When the reaction N-H* + Ru(EtCp)(dmpd) → N-Ru(EtCp)* + Hdmpd (Ru(EtCp)(dmpd) = (2,4-dimethylpentadienyl)(ethylcyclopentadienyl)ruthenium) at a full inhibitor layer of acetic acid (bound by AcOH + NH2* → C2H3O2* + NH3; 4.3 per nm²), less one molecule per cell, on a-Si₃N₄ with 4.3 NH₂/nm² and 4.3 NH/nm² (1.16 nm² supercell, gas pressure 10 Pa) is calculated with transition-state theory on optB88-vdW//r²SCAN+rVV10 (remark: not checked against measurements; from a constrained structure, not a true saddle; its edge-sharing tetrahedra may be unusually reactive; one patch of a glass that a learned potential made; the slab has a lower form; with estimated vibrations), the Arrhenius activation energy for reaction from the adsorbed state (250 °C) is 3.09 eV, the lg(k/s⁻¹) for the reaction starting from the adsorbed state, 250 °C is -15.5, the lg(k_rev/s⁻¹), T = 250 °C is 3.9 and the log10 of the reactive sticking probability at 250 °C is -23.4. When the gas-phase reaction Al(CH3CH(CH2)CH3)3 → AlH(CH3CH(CH2)CH3)2 + CH3C(CH2)CH3 is calculated with CCSD(T)//PBE0-D3(BJ) (remark: the same calculation in ωB97M-V missed its lab check on main-group barriers), the enthalpy barrier at 298 K for one step is 109.6 kJ/mol. When H2 adsorbed on hydroxylated wurtzite ZnO(10-10), with 3.0 terminal OH, 3.0 bridging OH and 3.0 H2O per nm² (coverage 0.75 per nm², intact) is calculated with rev-vdW-DF2//r²SCAN+rVV10 (remark: not checked against measurements), the adsorption energy E_ads (negative = exothermic) is -0.07 eV. When the oxidation of the Si-Si bond in the silicon cluster model SiH(SiH₃)₂-SiH₃ by aqueous H₂O₂/HCl (1 mol dm⁻³ preassociated etchant, 3 further water molecules treated explicitly, oxidation in one elementary step) is calculated with LC-ωPBE-D3(BJ)/SMD//B3LYP-D4 (remark: this method missed its lab check; the change with temperature is unreliable), the log10 of the reaction rate per bond in 1/s from the Eyring equation at 80 °C with the preassociated etchant complex at 1 M is -13.2. We ran rev-vdW-DF2 on r²SCAN+rVV10 geometries on Rh adatom on freestanding 1H-MoS₂ (monolayer) with one Mo atom substituted by Nb (remark: not checked against measurements; assumes that the spin changes freely) and found that its activation energy for penetration of the sheet from the site where it lands is 3.78 eV. We ran harmonic transition-state theory on optB88-vdW//rev-vdW-DF2 on the reaction MoCp(CO)2(NO)* + O* → Mo(CO)2(NO)* + cyclo[CH(O)CHCHCHCH]* on Mo(111) (remark: the same calculation in rev-vdW-DF2 missed its lab check on barriers; only an estimate, as no saddle converged) and found that its base-10 logarithm of the per-site forward rate constant in s⁻¹ at 200 °C and unit coverages is -12.1, its base-10 logarithm of the per-site forward rate constant in s⁻¹ at 300 °C and unit coverages is -7.9, its base-10 logarithm of the per-site forward rate constant in s⁻¹ at 400 °C and unit coverages is -5.0 and its lg(k_rev/s⁻¹) at 300 °C, site-normalised, unit coverages is 3.0. When the reaction Ti(CH3CH(CH3)O)4* → Ti(CH3CH(CH3)O)3(CH3C(CH3)O)* + H* on N/Ti-terminated TiN(100) is calculated with r²SCAN+rVV10//rev-vdW-DF2 (remark: the same calculation in rev-vdW-DF2 missed its lab check; the barrier may be too low, as DFT didn't follow the whole path), the activation barrier relative to the adsorbed reactant is 1.87 eV and the apparent activation barrier, referenced to the gas-phase reactant is -2.73 eV. When V_Al in theta-aluminum oxide (charge +2, spin 3/2, on the Al site with 4 O at a mean 1.77 Å, about C1 symmetry, nucleus: O with 3 Al at 1.80 to 1.96 Å, 2.98 Å from the atom with the most spin) is calculated with HSE (remark: a lower, rearranged state exists; the state is in doubt; the ground state is unsure), the ¹⁷O hyperfine coupling (Axx + Ayy + Azz)/3 is -14.3 MHz, the anisotropic part b of the ¹⁷O hyperfine interaction (A∥ = a_iso + 2b) is -27.6 MHz, the ¹⁷O CQ is -7.15 MHz, the η is 0.41, the Voronoi atomic spin population ρ is 0.504 electrons and the PAW-sphere s spin population of the atom is 0.009 electrons. When a Zr atom (bonded to 4 Cl, and to 2 O of the surface) of intact adsorbed ZrCl4 on (101) face of alpha-cristobalite SiO₂ carrying 4.9 hydroxyls per square nanometre as single silanols (adsorbed at an areal density of 0.61/nm²) is calculated with HSE06 ΔSCF on r²SCAN+rVV10 geometries (remark: not checked against measurements; less sure for a transition metal in a compound), the Zr 3d5/2 CLS relative to Zr coordinated to 4 Cl in an isolated ZrCl₄ molecule is -1.17 eV. We ran scalar-relativistic r²SCAN on the Sr–Tl pair (neutral atoms, isolated) (spin-polarized (unrestricted), lowest state found) and found that its number of unpaired electrons (nα − nβ) at r = 2.4 Å is 3, its number of unpaired electrons (nα − nβ) at r = 2.6 Å is 3 and its number of unpaired electrons (nα − nβ) at r = 2.8 Å is 3. When a Si atom (bonded to 4 O at 1.56 to 1.76 Å; 0.0 Å from the defect's centre; 4.3 Å into the amorphous SiO2 from the interface at the Si face (0001) of 4H-SiC) at a Si dangling bond (backed by three O) (charge +1; 4.3 Å into the amorphous SiO2 from the interface at the Si face (0001) of 4H-SiC) in a stack of SiO₂ on 4H-SiC(0001) and (000-1) is calculated with r²SCAN ΔSCF on HSE06 geometries (remark: atoms' shifts narrowly missed their lab check; one small model of the interface; the frozen core made Si's shifts 12% too large in test molecules), the Si 2p BE shift vs. the same atom without the defect is 2.36 eV. When gaseous SeOCl2 (name: dichlorooxoselenium) is calculated with ωB97M-V without VV10//ωB97X-D3(BJ), the net dipole moment is 2.39 D. When Se on O's site in InGaZnO4 in P2/m (with its cations ordered, on the O site with 1 Ga + 3 In neighbours at a mean 2.15 Å, net spin 1 μB at charge +3 and 0 μB at charge +2, in a metastable form at charge +2) is calculated with HSE (remark: it has rearranged away from the named sites; one charge is never the lowest (negative U); an unsure charge correction; such energies were too low in their lab check), the vertical PL energy, conduction band electron captured by the defect at q = +3 is 0.67 eV and the vertical absorption energy for exciting a valence band electron to the defect at charge +3 is 2.35 eV. We ran r²SCAN on an O atom (bonded to 3 In; 2.01 Å from the defect) at interstitial H (charge +1; as a hydroxyl; nearest metals In at 2.4 Å, In at 2.5 Å, In at 2.6 Å, In at 2.8 Å and In at 3.3 Å) in amorphous In-Zn oxide (In:Zn = 5:1) (remark: not checked against measurements; a learned potential made the glass; without the cell's charged background, about 0.2 eV higher per unit of positive charge; with the core hole its sign may differ) and found that its initial-state oxygen 1s core-electron binding energy minus its mean value in the film without defects is 0.08 eV and its initial-state O 1s core-level shift (CLS) from the same atom's binding energy in the pristine structure is 0.00 eV. When SnIrLu in P6̄2m, no. 189 (structure optimized with r2SCAN) is calculated with LAK + Boltzmann transport with a constant relaxation time (remark: the same calculation in r2SCAN missed its lab check on Hall coefficients for a constant mean free path; a component's sign depends on the scattering that is assumed; so anisotropic that a polycrystal's value can lie far from the mean), the ordinary RH (B ∥ a, B → 0, 295 K) is 0.647 ×10⁻¹⁰ m³/C, the ordinary weak-field Hall coefficient at 295 K with the field along the c axis (negative for electron-like carriers) is 16.2 ×10⁻¹⁰ m³/C and the ordinary ⟨RH⟩ (295 K, B → 0, orientation average) is 5.82 ×10⁻¹⁰ m³/C. When Si₂H₆(ads) on clean Rh(111) (coverage 1.01 per nm², reacted: split into Si2H2 (on Rh) and 4 × H (on Rh), 4 Si-H bonds opened) is calculated with RPBE (remark: the same calculation in r2SCAN+rVV10 missed its lab check), the reactive adsorption energy from the gas (negative if exothermic) is -4.63 eV. We ran rev-vdW-DF2 on CH₂C(ads) → CH₂(ads) + C(ads) on mixed-terminated (Al/Ni) NiAl(110) (remark: not checked against measurements) and found that its ΔEr (each adsorbed species calculated separately) is 0.84 eV. We ran RPBE on rescaled r²SCAN geometries on an extra C atom in amorphous W2N (in one cell, at the most stable site, with nearby atoms W 2.04, W 2.10, W 2.21, W 2.30, W 2.30, W 2.37 Å away, without zero-point energy) (remark: not checked against measurements; the glass itself settled at a site, which makes this unsure; a learned potential made the glass) and found that its solution energy at the most stable site (per atom, from diamond) is -0.61 eV. We ran HSE on GaNiLu in Pnma, no. 62 (structure optimized with r2SCAN, axes chosen so that c > a > b) and found that its average Fermi velocity is 5.41 ×10⁵ m/s. We ran rev-vdW-DF2 on decomposition of surface-bound SiHOC(CH₃)(CHC(CH₃)(O)) to adsorbed acetylacetonate and adsorbed SiH on cobalt (0001) (acac: acetylacetonate) and found that its length of the breaking O-Si bond in the transition state is 2.27 Å, its absolute value of the transition-state imaginary frequency, frozen slab is 85 cm⁻¹, its net Bader charge of the adsorbate at the transition state is -0.68 e and its zero-point energy correction to the forward activation energy is -0.02 eV. We ran optB88-vdW//r²SCAN+rVV10 on the reaction RuO4 → RuO3* + O* at a full inhibitor layer of acetic acid (bound by AcOH → C2H3O2* + ½ H2; 7.6 per nm²), less one molecule per cell, on clean ruthenium (0001) surface (1.57 nm² surface unit cell) (remark: not checked against measurements; its electronic state is in doubt) and found that its activation energy Ea referenced to the adsorbed state is 0.73 eV. We ran transition-state theory on optB88-vdW//r²SCAN+rVV10 on bis(tert-butylimido)bis(dimethylamido)molybdenum adsorbed on a full inhibitor layer of bis(dimethylamino)dimethylsilane (bound by SiMe2(NMe2)2 → SiC4H12N* + C2H6N*; 1.3 per nm²) on clean tungsten (110) surface (1.48 nm² surface unit cell) (remark: not checked against measurements; with estimated vibrations) and found that its log10[k_des,mol (s⁻¹)] at 150 °C is 9.3, its log10[k_des,mol (s⁻¹)] at 250 °C is 11.3 and its log10[k_des,mol (s⁻¹)] at 350 °C is 12.7. When the wet-etch step in which aqueous HF₂⁻ breaks the In-As bond of the InAs cluster model In(OH)₂(H₂O)-AsH₂ (3 additional explicit waters, etchant concentration 1 mol/L, via initial coordination of the entering group to the metal) is calculated with PBE0-D3(BJ)/SMD//B3LYP-D4 (remark: this method missed its lab check; includes the metal's uptake of water; the metal may hold too few waters), the free-energy change from the separated reactants to the third intermediate at 25 °C (scissile bond intact, incoming non-water group coordinated to the metal) is 24.1 kJ/mol, the Gibbs free energy of the fourth transition state (In-As bond cleavage) relative to the separated reactants at 25 °C is 36.0 kJ/mol and the relative free energy of the product complex (PC) at 25 °C, with the sum of the isolated reactants set to zero is 30.9 kJ/mol. We ran rev-vdW-DF2 on the reaction N2* → 2 N* on Si-terminated ZrSi2(021) (axes c < a < b) and found that its breaking N–N bond length in the transition state is 1.86 Å, its absolute value of the transition-state imaginary frequency, frozen slab is 420 cm⁻¹, its net Bader charge of the adsorbate at the transition state is -2.66 e and its zero-point energy correction to the forward activation energy is -0.06 eV.